{"compound": "slab model of the monoclinic Hf0.5Zr0.5O2 (111) surface (P21/c, free-standing, 3 cation layers)", "system": "alternating Hf/Zr layers, coverage of 4 H2O per 49 Å² surface cell on each side", "method": "r²SCAN+rVV10", "remark": "not checked against measurements; sensitive to the arrangement of H", "mean bond length of O bound to 3 cations (at the face with the lower vacuum level) [Å]": 2.10, "mean Bader charge of O bound to 3 cations (at the face with the lower vacuum level) [e]": -1.31, "mean bond length of O bound to 4 cations (at the face with the lower vacuum level) [Å]": 2.18, "mean Bader charge of O bound to 4 cations (at the face with the lower vacuum level) [e]": -1.35, "mean bond length of OH bound to 1 cation (at the face with the lower vacuum level) [Å]": 2.13, "mean Bader charge of OH bound to 1 cation (at the face with the lower vacuum level) [e]": -0.70}
{"compound": "slab model of the monoclinic HfO2 (010) surface (P21/c, free-standing, 6 cation layers)", "system": "adsorbate density 2 NH3/26 Å² on each face", "method": "r²SCAN+rVV10", "remark": "not checked against measurements", "mean bond length of O bound to 3 cations (at the surface) [Å]": 2.12, "mean Bader charge of O bound to 3 cations (at the surface) [e]": -1.32, "mean bond length of OH bound to 2 cations (at the surface) [Å]": 2.18, "mean Bader charge of OH bound to 2 cations (at the surface) [e]": -0.72}
{"compound": "slab model of the monoclinic ZrO2 (110) surface (P21/c, free-standing, 8 cation layers)", "system": "adsorbate density 5 H2O/39 Å² on each face", "method": "r²SCAN+rVV10", "remark": "not checked against measurements", "mean bond length of O bound to 3 cations (at the surface) [Å]": 2.09, "mean Bader charge of O bound to 3 cations (at the surface) [e]": -1.30, "mean bond length of OH bound to 1 cation (at the surface) [Å]": 2.13, "mean Bader charge of OH bound to 1 cation (at the surface) [e]": -0.70, "mean bond length of OH bound to 2 cations (at the surface) [Å]": 2.18, "mean Bader charge of OH bound to 2 cations (at the surface) [e]": -0.70}